Simulation summary

* GaIn5AsPSb4 [Cm, no. 8], +1% strain applied along the [100] axis: r2SCAN volume 31 Å3/atom
* SrCoRuGe2 [I-4m2]: MACE-MPA-0 (machine-learned potential) incompressibility 77 GPa
* Pb2TiO6 [P-31m, no. 162]: r2SCAN electron effective mass m* 0.29 m0
* Sn3TeSe5 [R3], -1.5% biaxial strain in the (0001) plane: DD-r²SCANH calculated electronic band gap 1.0 eV
* BaTeSe2 [P4mm, no. 99], -1% biaxial strain parallel to (001): PBEsol volume 30 Å3/atom
* TiW3CN3 [Pmm2]: PBEsol density of states within about 0.2 eV of the Fermi energy 0.276 states/eV per atom, Hill shear modulus 256.8 GPa, VRH-averaged elastic modulus E 628.3 GPa, Poisson's ratio from the Hill-averaged bulk and shear moduli 0.223, longitudinal sound velocity v_l (polycrystalline) 7.265 km s⁻¹, transverse sound velocity v_t of the polycrystalline aggregate 4.336 km s⁻¹
* ZnMg2N2 [I4/mmm, no. 139], -1.2% biaxial strain parallel to (100): PBEsol on HSE06 bands + SOC spherically averaged electron mobility μ_n (300 K) 240.3 cm²/Vs, directionally averaged electron mobility in the plane of the applied strain at room temperature 218.5 cm²/Vs, electron mobility μ_e normal to the strain plane at room temperature 283.8 cm²/Vs, directionally averaged hole mobility at room temperature 38.03 cm²/Vs, mean mobility of holes parallel to the strained plane at room temperature 56.13 cm²/Vs, hole mobility μ_h normal to the plane of strain at room temperature 1.821 cm²/Vs
* CuIr3 [P4/mmm, no. 123]: HSE06 elastic stiffness c13 216.1 GPa, elastic stiffness c33 361.7 GPa, elastic stiffness c44 187.1 GPa, Poisson's ratio from the Hill-averaged bulk and shear moduli 0.263, longitudinal sound velocity v_l (polycrystalline) 5.138 km s⁻¹, transverse sound velocity v_t of the polycrystalline aggregate 2.915 km s⁻¹